Calculated properties

adsorbate-free Al(111), surface Al atom (bonded to 9 Al, and to F of the adsorbate; 0.2 Å above the adsorbate-free surface's top heavy atom) beside reacted ClF3 (split into Cl (on Al) and 3 × F (on Al)), coverage 0.91 × 10¹⁴ cm⁻² by PBEsol ΔSCF on r²SCAN+rVV10 geometries (remark: its lab check passed, but had no case like this; other products may be lower) => BE(Al 2p3/2) relative to the Fermi edge with single-line experimental calibration 73.24 eV, Al 2p3/2 core-level shift with respect to the substrate line 0.59 eV
α-quartz SiO2(10-10) bearing 7.6 vicinal Si-OH per nm², Al atom (bonded to 2 C and Cl, and to O of the surface) of intact adsorbed AlMe2Cl, coverage 0.76 × 10¹⁴ cm⁻² by HSE06 ΔSCF on r²SCAN+rVV10 geometries (remark: its lab check passed, but had no case like this; its calibration, in a metal, may not carry over) => Al 2p3/2 core ionization energy (relative to the vacuum level of the surface with no adsorbate, calibrated using one experimental peak) 79.00 eV
Ir(111)-(2×2) with 0.25 ML of O in fcc sites, Al atom (bonded to 3 N, and to O of the surface) of intact adsorbed Al(NMe2)3, coverage 0.98 × 10¹⁴ cm⁻² by r²SCAN ΔSCF on r²SCAN+rVV10 geometries (remark: its lab check passed, but had no case like this; its calibration, in a metal, may not carry over) => BE(Al 2p3/2) relative to the Fermi edge with single-line experimental calibration 73.17 eV
clean NiAl(110), surface Al atom (bonded to 6 Ni and 2 Al, and to Cl of the adsorbate; 0.1 Å above the adsorbate-free surface's top heavy atom) beside intact adsorbed WOCl4, coverage 1.08 × 10¹⁴ cm⁻² by PBEsol ΔSCF on r²SCAN+rVV10 geometries (remark: its lab check passed, but had no case like this; partly dissociated, with a bond stretched by over 18%; its calibration, in a metal, may not carry over) => BE(Al 2p3/2) relative to the Fermi edge with single-line experimental calibration 72.82 eV
hydroxylated α-Al2O3(0001), with 15.3 bridging OH per nm², Al atom (bonded to 3 I, and to 3 O of the surface) of intact adsorbed AlI3, coverage 0.73 per nm² by PBEsol ΔSCF on r²SCAN+rVV10 geometries (remark: its lab check passed, but had no case like this; its calibration, in a metal, may not carry over) => Al 2p3/2 core ionization energy (relative to the vacuum level of the surface with no adsorbate, calibrated using one experimental peak) 78.58 eV
adsorbate-free Mo(110), Al atom (in C3H11AlN; bonded to 2 H and N, and to 3 Mo of the surface) of reacted AlH3(NMe3) (split into C3H11AlN (on Mo) and H (on Mo)), coverage 0.89 × 10¹⁴ cm⁻² by PBEsol ΔSCF on r²SCAN+rVV10 geometries (remark: its lab check passed, but had no case like this; its calibration, in a metal, may not carry over; other products may be lower) => BE(Al 2p3/2) relative to the Fermi edge with single-line experimental calibration 72.94 eV
Ge(100)-(2×1), with one OH and one H on each dimer, and every OH on the same side of the row, Al atom (in C2H6Al; bonded to 2 C, and to 2 O of the surface) of the adsorbed product of the step O-H* + AlMe3 → O-AlMe2* + CH4, coverage 0.78 per nm² by r²SCAN ΔSCF on r²SCAN+rVV10 geometries (remark: its lab check passed, but had no case like this; its calibration, in a metal, may not carry over; the product may have lower forms) => Al 2p3/2 core ionization energy (relative to the vacuum level of the surface with no adsorbate, calibrated using one experimental peak) 77.33 eV